First-principles data

crystal  symmetry  case  theory  net spin magnetization integrated over the cell [μ_B]  maximum spin magnetic moment on a single atom [μ_B]
trigonal AlAgS2  P3m1  Sb-on-Ag substitution (Sb_Ag), 1 in 9  LMBJ  2  0.498